First-principles data

formula & symmetry & functional & result \\
\hline
hexagonal AlCoLa$_3$S$_7$ & P6$_3$ & r2SCAN meta-GGA & ab-plane hole mass 7.6 m_0; hole mass parallel to the c-axis 4.7 m_0 \\
tetragonal Al$_2$SrTe$_4$ & P4/nbm & r2SCAN+rVV10 & ab-plane hole mass 0.57 m_0; hole mass parallel to the c-axis 0.78 m_0 \\
trigonal CdNiO$_8$S$_2$ & P-3m1 & r2SCAN+U & ab-plane hole mass 2.6 m_0; hole mass parallel to the c-axis 3.4 m_0 \\
PtTe2F & C2/m & r2SCAN+rVV10 & effective mass of holes at 6° to the c-axis 0.32 m_0; hole mass 6° off the bc-plane normal 0.45 m_0; effective hole mass parallel to b 1.1 m_0 \\